{"formula": "orthorhombic LaPt2Be2", "sg": "Fddd, No. 70", "xc": "r2SCAN", "atomic volume [Å³ per atom]": 17.3}
{"formula": "AgFe2OCl5", "sg": "Cm", "xc": "r²SCAN+U+rVV10", "highest magnetic moment on any atom [μB]": 3.63, "spontaneous magnetization [T]": 0.00, "FM stabilisation energy against the most favourable competing order [meV per magnetic atom]": -174}
{"formula": "rhombohedral NaMo4S8", "sg": "R3m, No. 160", "xc": "r2SCAN", "atomic volume [Å³ per atom]": 20.6}
{"formula": "Li2BeCO4", "sg": "I-4", "xc": "r2SCAN", "heat of formation [eV atom⁻¹]": -2.11}
{"formula": "monoclinic CsBaCuF5", "sg": "C2/c, No. 15", "xc": "r2SCAN", "total magnetic moment per atom [Bohr magnetons per atom]": 0.00}
{"formula": "TiNi", "sg": "P31m", "xc": "r2SCAN", "total magnetic moment per atom [Bohr magnetons per atom]": 0.20}
{"formula": "CsAlTe2", "sg": "C2/c", "xc": "r²SCAN+rVV10", "atomic volume [Å³ per atom]": 40.0}
{"formula": "Li2(BF4)F", "sg": "I41/amd", "xc": "PBE", "atomic volume [Å³ per atom]": 10.5}
{"formula": "tetragonal MnFe2S4", "sg": "I-4, No. 82", "xc": "r2SCAN", "atomic volume [Å³ per atom]": 21.3}
{"formula": "rhombohedral yttrium scandate (YScO3)", "sg": "R-3, No. 148", "measured": "YScO3 (perovskite, Pnma): density = 4.931 g/cm³ (from unit-cell volume)", "xc": "r2SCAN", "density [g/cm3]": 4.63, "decomposition energy ΔE_d (compound minus competing phases) [meV atom⁻¹]": 61, "crystal binding energy relative to isolated atoms [eV atom⁻¹]": 7.14}
{"formula": "orthorhombic iron antimonate (FeSbO4)", "sg": "Cmm2, No. 35", "xc": "r²SCAN+U", "remark": "the magnetic order is undecided", "highest magnetic moment on any atom [μB]": 4.02, "spontaneous magnetization [T]": 0.29, "FM stabilisation energy against the most favourable competing order [meV per magnetic atom]": -65}
{"formula": "KMnO2", "sg": "Pnma", "xc": "r²SCAN+U+rVV10", "highest magnetic moment on any atom [μB]": 3.30, "spontaneous magnetization [T]": 0.00, "FM stabilisation energy against the most favourable competing order [meV per magnetic atom]": -54.1}
{"formula": "tetragonal La5Y4Mg11", "sg": "P4/mmm, No. 123", "case": "spin polarization neglected", "xc": "r2SCAN", "density [g/cm3]": 3.82, "crystal binding energy relative to isolated atoms [eV atom⁻¹]": 2.84, "DOS at E_F [per eV per atom]": 0.71}
{"formula": "hexagonal close-packed nickel", "xc": "PBE", "heat of formation [eV atom⁻¹]": 0.03}
{"formula": "monoclinic Tl2Fe3O3(AsO4)2", "sg": "C2, No. 5", "xc": "r2SCAN", "atomic volume [Å³ per atom]": 16.8}
{"formula": "orthorhombic Na3YCu2Se4", "sg": "Pmma, No. 51", "xc": "HSE06", "total magnetic moment per atom [Bohr magnetons per atom]": 0.00}